Calculated properties

Task: estimate the GAM result for a film, in (10-10) orientation, of Ag₆CaSr₂ (~7 Å thick ({11-20} of the parent hexagonal lattice), outermost Ag replaced by Cd).
Answer: work function 3.72 eV

Task: estimate the r2SCAN result for the (0001) surface of CrCo3 [P63/mmc] (7.8 Å film) (remark: doubtful).
Answer: work function 5.06 eV

Q: What does LDA give for the Cu₂GaTi₃ (110) surface [P4/mmm] (7.9 Å thick film)?
A: The work function is 4.10 eV.

Task: estimate the PBEsol result for the ordered Zr₀.₄Ti₀.₆N (010) surface [Immm] (6.6 Å thick film).
Answer: work function 2.66 eV

Task: estimate the r2SCAN result for a (010) film of Hf5TaC6 (about 15 Å thick ({110} on the underlying cubic axes)).
Answer: work function 3.29 eV

Q: What does HISS give for the Co₃Ni₆Pd (010) surface [P2₁/m] (7.0 Å thick film) (remark: doubtful)?
A: The work function is 4.16 eV.

Q: What does r2SCAN give for the (11-20) surface of Ba2PtSi [R3m] (8.6 Å film)?
A: The work function is 2.26 eV.

Task: estimate the r2SCAN result for a sheet of TaMoS3Se [Pmc21] (2 layers) (remark: doubtful).
Answer: work function 6.09 eV

Q: What does PBEsol give for the Co₂Fe₂Mn (001) surface [Fmmm] (9.9 Å thick film)?
A: The work function is 4.99 eV.

Q: What does HISS give for a film, in (001) orientation, of CuHfSi₄Zr (~7 Å thick, indexed on the ordered crystal's axes, outermost Cu replaced by Ag)?
A: The work function is 4.34 eV.

Task: estimate the r²SCAN+SOC result for the InPdPtSc (110) surface [F-43m] (4.6 Å thick film).
Answer: work function 3.93 eV

Task: estimate the SCAN+rVV10 result for the CrW₃ (110) surface [Fm-3m] (6.5 Å thick film).
Answer: work function 4.99 eV

Task: estimate the r2SCAN result for the BRh₂ (010) surface [Pnma] (5.7 Å thick film).
Answer: work function 4.91 eV

Q: What does LDA give for the SSc₃Se₂ (001) surface [Immm] (22.8 Å thick film)?
A: The work function is 3.47 eV.

Q: What does r2SCAN give for a (110) film of Nb5Pd4As4 (about 7 Å thick)?
A: The work function is 4.14 eV.

Task: estimate the LDA result for the AsIrSb (001) surface [P2₁/c] (5.9 Å thick film).
Answer: work function 4.82 eV

Q: What does HSE06 give for the AgAl (100) surface [C2/m] (8.2 Å thick film)?
A: The work function is 4.36 eV.

Task: estimate the AM05 result for the MgMnZn₆ (010) surface [Amm2] (12.4 Å thick film).
Answer: work function 2.95 eV

Task: estimate the PBEsol result for the AlIrNiY₂ (100) surface [Imm2] (6.2 Å thick film).
Answer: work function 3.47 eV

Q: What does r2SCAN give for the IrK₂O₄ (001) surface [C2/m] (17.4 Å thick film)?
A: The work function is 3.16 eV.

Q: What does r²SCAN+SOC give for the Ag₂Ca₃Zn (110) surface [P4/mmm] (7.7 Å thick film)?
A: The work function is 2.97 eV.

Task: estimate the LDA result for the (001) surface of TiCoP [Pnma] (10.2 Å film).
Answer: work function 3.84 eV

Q: What does r²SCAN+SOC give for the AuPd₂Si₄ (11-20) surface [R-3m] (9.7 Å thick film)?
A: The work function is 4.59 eV.

Q: What does r2SCAN give for the Al₇NiTi₄ (001) surface [Immm] (18.0 Å thick film)?
A: The work function is 4.30 eV.

Q: What does TASK give for the Ge₂LaNi₂Ti (11-20) surface [P-3m1] (8.2 Å thick film)?
A: The work function is 3.38 eV.

Q: What does mBEEF give for the (0001) surface of Ni2InGa2 [P-3m1] (9.7 Å film)?
A: The work function is 4.71 eV.

Task: estimate the r2SCAN result for the CoRh₈ (001) surface [I4/mmm] (5.6 Å thick film) (remark: not the ground state; doubtful).
Answer: work function 4.94 eV

Task: estimate the HSE06 result for the La₃N₃Ni₂P₂ (100) surface [I4/mmm] (3.8 Å thick film).
Answer: work function 2.45 eV

Q: What does vdW-DF3-opt2 give for the (10-10) surface of Sc3RhAl3Si2 [P-62m] (22.8 Å film)?
A: The work function is 3.68 eV.

Task: estimate the PBEsol result for the Te (110) surface [Pm-3m] (11.1 Å thick film).
Answer: work function 4.72 eV
Experimentally, Te (P3121) has a work function of 4.7 eV (contact potential).

Q: What does r2SCAN give for the CaGePdZn₂ (100) surface [Imm2] (6.2 Å thick film) (remark: doubtful: the cell's symmetry or starting geometry may have kept it from a lower structure)?
A: The work function is 3.93 eV.

Task: estimate the PBEsol result for the Hf₅Ru₄V (110) surface [P4/mmm] (4.5 Å thick film) (remark: not the ground state; doubtful).
Answer: work function 4.07 eV